Calculated properties

r2SCAN predicts that intermetallic SrAu₂Zn (space group #166) has an absolute value of the nuclear quadrupole coupling constant of zinc of 20.1 MHz and a position of the highest-frequency peak in the zinc NQR spectrum of 6.02 MHz.
r2SCAN gives intermetallic YbPt₄Hg (space group #216) an intensity reflection coefficient at 450 nm of 53 %, an intensity reflection coefficient at 550 nm of 56 %, an intensity reflection coefficient at 633 nm of 52 % and an intensity reflection coefficient at 650 nm of 52 %.
r2SCAN gives intermetallic Au₅Zn₆ (space group #71) a ρλ product along the least favorable axis of 11.9 ×10⁻¹⁶ Ω m².
r2SCAN gives Eu₃NbN₄ (europium niobium nitride) (space group #42) a formation energy from the elements of -1.34 eV/atom.
r2SCAN predicts that KBaRhF₆ (potassium barium rhodium fluoride) (space group #216) has a calculated Eg^dir of 2.77 eV.
r2SCAN gives Ca₃Au₇Sn₂Ge₂ (calcium gold tin germanide) (space group #44) a ρλ product along the least favorable axis of 27.9 ×10⁻¹⁶ Ω m².
r2SCAN predicts that Ca2Ir3PtSn4 (space group P-4m2) has an average volume per atom of 21.5 Å3/atom.
r2SCAN+U gives Ni2Mn3Ti(PO4)6 (space group P1) a band-gap shift per unit pressure of 1.2 meV/GPa, a calculated derivative of the band gap with respect to ln V of -0.16 eV, a calculated direct-gap volume deformation potential aV of 0.10 eV, a logarithmic derivative of the magnetic moment with respect to volume of 0.21 and an inverse volume compressibility of 140 GPa.
r2SCAN+U predicts that Na₂FeH₂F₈ (space group #12) has an energy above the ground-state hull of 0.0 meV per atom and a ρ of 3.01 g/cm^3.
r2SCAN gives Y2Ru5B4 (space group Fmmm) a plasma frequency of 3.17 eV, a Fermi-surface rms average of vF of 2.95 ×10⁵ m/s, a figure of merit ρ0λ of 15.7 ×10⁻¹⁶ Ω m², a lowest plasma frequency ωp of 2.71 eV, a maximum Drude plasma frequency of 3.91 eV and a ρ0λ along the best axis of 11.9 ×10⁻¹⁶ Ω m².
As measured, SrPt2Bi2 (P4/nmm) has a band gap of 0 eV (CaBe2Ge2 type, a metal, no gap). HSE06 predicts that SrPt2Bi2 (space group P4/nmm) has a calculated E_gap of 0.00 eV.
r2SCAN predicts that Sc₇Au₃N₂ (scandium gold nitride) (space group #65) has a mean Bader atomic volume of scandium of 11.0 Å^3, a mean Bader atomic volume of gold of 33.5 Å^3 and a mean Bader atomic volume of nitrogen of 13.7 Å^3.